Calculated properties

Q: What does r2SCAN+rVV10 give for RuO4 adsorbed on a full inhibitor layer of ethanol (bound by EtOH → C2H5O* + ½ H2; 5.7 per nm²) on clean Ru(0001) (slab cell with a surface area of 1.57 nm²) (remark: not checked against measurements; the adsorbed precursor is ionized, so this holds only at about one per cell)?
A: The adsorption energy of the intact molecule, negative when bound is -1.10 eV.

Q: What does r2SCAN+rVV10 give for the reaction Hf(NMe2)4 → C8H23HfN4* + H* (by C-H scission; Hf(NMe2)4 = tetrakis(dimethylamido)hafnium) at a full inhibitor layer of FC6H4NH2 (bound by FC6H4NH2 → C6H5NF* + ½ H2; 2.7 per nm²) on clean W(110) (slab cell with a surface area of 1.48 nm²) (remark: other bonds change too)?
A: The d(C–H) of the reacting pair at the TS is 1.49 angstrom, the d(H–W) of the reacting pair at the TS is 3.15 angstrom and the d(C–W) of the reacting pair at the TS is 3.57 angstrom.

Task: estimate the optB88-vdW//r2SCAN+rVV10 result for the reaction Si(OH)(OtBu)3 → C12H27O4Si* + H* (by O-H scission; Si(OH)(OtBu)3 = tris(tert-butoxy)(hydroxy)silane) at a full inhibitor layer of (dimethylamino)trimethylsilane (bound by SiMe3(NMe2) + H* → SiC3H9* + C2H7N; 2.8 per nm²), less one molecule per cell, on amorphous SiO₂ film surface with an areal OH density of 4.1/nm² (slab cell with a surface area of 1.45 nm²) (remark: not checked against measurements; one patch of a glass that a learned potential made; the slab has a lower form).
Answer: transition-state energy relative to the separated reactants 0.45 eV, activation energy E_a referenced to the adsorbed state 1.75 eV, inhibitor-induced shift in transition-state energy (inhibited minus uninhibited surface, each at its best site) 0.99 eV and ΔE, separated reactants → adsorbed products -1.26 eV

Q: What does optB88-vdW//r2SCAN+rVV10 give for the reaction Ru(tmm)(CO)3 → Ru(tmm)(CO)2* + CO* (Ru(tmm)(CO)3 = tricarbonyl(trimethylenemethane)ruthenium) at a full inhibitor layer of acetone (bound by acetone → C3H5O* + ½ H2; 3.4 per nm²) on TiN (100), bare (slab cell with a surface area of 1.78 nm²) (remark: not checked against measurements; from a constrained structure, not a true saddle)?
A: The transition-state energy relative to the separated reactants is 0.77 eV and the inhibitor-induced shift in transition-state energy (inhibited minus uninhibited surface, each at its best site) is 1.34 eV.

Q: What does ωB97M-V//r2SCAN+rVV10 give for the reaction Hf(OiPr)4 → Hf(OiPr)3* + OiPr* (Hf(OiPr)4 = tetraisopropoxohafnium) on amorphous HfO₂ film surface with an areal OH density of 6.7/nm² (slab cell with a surface area of 2.39 nm²) (remark: r2SCAN+rVV10 missed its lab check on barriers; one patch of a glass that a learned potential made; other bonds change too; the saddle may be that of another motion)?
A: The activation energy E_a referenced to the adsorbed state is 1.57 eV and the transition-state energy relative to the separated reactants is -2.03 eV.

Task: estimate the transition-state theory on rev-vdW-DF2//r2SCAN+rVV10 result for the reaction [C5HF6O2]* + Ru(tmm)(CO)3 → [C5HF6O2]Ru(tmm)(CO)2* + CO (Ru(tmm)(CO)3 = tricarbonyl(trimethylenemethane)ruthenium) at a full inhibitor layer of hexafluoroacetylacetone (enol) (bound by Hhfac → C5HO2F6* + ½ H2; 2.7 per nm²) on clean Cu(111) (at a gas pressure of 10 Pa, in a 1.48 nm² simulation cell) (remark: not checked against measurements; an unconfirmed saddle; the separated products may be too high; with estimated vibrations).
Answer: log10(r_net / s⁻¹) per site at 150 °C, competing reactions neglected -25.4, log10(r_net / s⁻¹) per site at 250 °C, competing reactions neglected -20.7 and log10(r_net / s⁻¹) per site at 350 °C, competing reactions neglected -17.5

Q: What does r2SCAN+rVV10 give for the reaction Mo(CO)2(NO)* + H2 → Mo(CO)(NO)(H2)* + CO (with further changes of bonds, with the co-reactant's H-H bond parted) on hydroxylated monoclinic ZrO2(-111), with 4.5 bridging OH per nm², carrying the product of O-H* + Mo(MeCp)(CO)2(NO) → O-Mo(CO)2(NO)* + MeCpH (slab cell with a surface area of 1.33 nm²) (remark: other bonds change too; the reference surface relaxed to a lower form)?
A: The Mo-H distance of the bond formed in the reaction, in the product geometry is 1.85 angstrom.

Task: estimate the transition-state theory on HSE06-D3(BJ)//r2SCAN+rVV10 result for the reaction [C6H6N]H* + Ru(EtCp)2 → [C6H6N]Ru(EtCp)* + EtCpH (Ru(EtCp)2 = bis(ethylcyclopentadienyl)ruthenium) at a full inhibitor layer of aniline (bound by aniline → aniline*; 0.9 per nm²) on a-Al₂O₃ with 7.2 F/nm² (at a gas pressure of 10 Pa, in a 1.11 nm² simulation cell) (remark: not checked against measurements; an unconfirmed saddle; one patch of a glass that a learned potential made; the slab has a lower form; with estimated vibrations).
Answer: activation energy for reaction out of the adsorbed state from the Arrhenius equation at 250 °C 2.26 eV, log10(k/s⁻¹) from the adsorbed state at 250 °C -8.3, decadic logarithm of the reverse reaction rate constant, k in s⁻¹, at 250 °C 8.4 and log10 of the reaction probability per surface collision at 250 °C -18.1

Task: estimate the transition-state theory on ωB97M-V//r2SCAN+rVV10 result for the reaction N-H* + Ru(EtCp)2 → N-Ru(EtCp)* + EtCpH (Ru(EtCp)2 = bis(ethylcyclopentadienyl)ruthenium) at a full inhibitor layer of 1,2-ethanedithiol (bound by ethanedithiol + NH2* → C2H5S2* + NH3; 3.4 per nm²), less one molecule per cell, on a-Si₃N₄ with 4.3 NH₂/nm² and 4.3 NH/nm² (at a gas pressure of 10 Pa, in a 1.16 nm² simulation cell) (remark: not checked against measurements; a lower path may exist; an unconfirmed saddle; its edge-sharing tetrahedra may be unusually reactive; one patch of a glass that a learned potential made; the reference layer relaxed to a lower form; the separated products may be too high; the slab has a lower form; with estimated vibrations).
Answer: log10(r_net / s⁻¹) per site at 150 °C, competing reactions neglected -28.0, log10(r_net / s⁻¹) per site at 250 °C, competing reactions neglected -22.9 and log10(r_net / s⁻¹) per site at 350 °C, competing reactions neglected -19.4

Q: What does transition-state theory on rev-vdW-DF2//r2SCAN+rVV10 give for tetrakis(dimethylamido)hafnium adsorbed on a full inhibitor layer of butanethiol (bound by BuSH → C4H9S* + ½ H2; 5.0 per nm²), less one molecule per cell, on Mo(110)-(2×1)-O (0.5 ML, threefold hollow sites) (at a gas pressure of 10 Pa, in a 1.82 nm² simulation cell) (remark: not checked against measurements; the reference layer relaxed to a lower form; with estimated vibrations)?
A: The log10 of the equilibrium site occupancy (fraction of sites) by the intact molecule at 250 °C, neglecting reactions is -10.2.

Task: estimate the optB88-vdW//r2SCAN+rVV10 result for MoO2Cl2 adsorbed on a full inhibitor layer of butanethiol (bound by BuSH → C4H9S* + ½ H2; 7.0 per nm²) on clean Rh(111) (slab cell with a surface area of 0.99 nm²) (remark: not checked against measurements; its electronic state is in doubt; r2SCAN+rVV10's magnetism here may be an artefact).
Answer: adsorption energy of the intact molecule, negative when bound -0.58 eV

Task: estimate the transition-state theory on rev-vdW-DF2//r2SCAN+rVV10 result for the reaction Si-H* + MoCl5 → Si-Cl* + MoHCl4 on dimerized Si(100)-(2×1) slab bearing one OH per dimer along one side of the row and one H per dimer along the other (at a gas pressure of 10 Pa, in a 1.18 nm² simulation cell) (remark: this method missed its lab check on sticking probabilities; a lower path may exist; a lower, reacted state exists; includes a surface proton's move; with estimated vibrations).
Answer: log10(k/s⁻¹) from the adsorbed state at 250 °C 2.3

Q: What does transition-state theory on HSE06-D3(BJ)//r2SCAN+rVV10 give for the reaction O-H* + Mo(MeCp)(CO)2(NO) → O-Mo(CO)2(NO)* + MeCpH (Mo(MeCp)(CO)2(NO) = dicarbonyl(methylcyclopentadienyl)(nitrosyl)molybdenum) on amorphous Ta₂O₅ film surface with an areal OH density of 4.7/nm² (at a gas pressure of 10 Pa, in a 1.27 nm² simulation cell) (remark: r2SCAN+rVV10 missed its lab check on sticking probabilities; an upper limit; one patch of a glass that a learned potential made; the slab has a lower form)?
A: The log10(r_net / s⁻¹) per site at 150 °C, competing reactions neglected is -2.3, the log10(r_net / s⁻¹) per site at 250 °C, competing reactions neglected is -0.4, the log10(r_net / s⁻¹) per site at 350 °C, competing reactions neglected is -0.6 and the log10(r_net / s⁻¹) per site at 450 °C, competing reactions neglected is -0.8.

Q: What does transition-state theory on rev-vdW-DF2//r2SCAN+rVV10 give for (1,3-cyclohexadiene)(p-cymene)ruthenium adsorbed on clean Co(0001) (slab cell with a surface area of 1.47 nm²) (remark: this method missed its lab check on desorption; a lower, reacted state exists)?
A: The Arrhenius desorption activation energy of the intact molecule at 250 °C is 1.17 eV, the lg(k_des/s⁻¹), molecular desorption, T = 150 °C is 4.9, the lg(k_des/s⁻¹), molecular desorption, T = 250 °C is 7.6, the lg(k_des/s⁻¹), molecular desorption, T = 350 °C is 9.3 and the lg(k_des/s⁻¹), molecular desorption, T = 450 °C is 10.6.

Q: What does HSE06-D3(BJ)//r2SCAN+rVV10 give for the reaction MoO2Cl2 → MoOCl2(H)* + O* (in which the surface's Si-Ge bond parts, with what it took from the surface in brackets) at a full inhibitor layer of (dimethylamino)trimethylsilane (bound by SiMe3(NMe2) + H* → SiC3H9* + C2H7N; 3.3 per nm²), less one molecule per cell, on Si₀.₅Ge₀.₅(100) whose mixed Si-Ge dimers bear OH on Si and H on Ge, on alternating sides of the row (slab cell with a surface area of 1.22 nm²) (remark: not checked against measurements; one random arrangement of the alloy; other bonds change too)?
A: The ΔE, separated reactants → adsorbed products is -1.36 eV.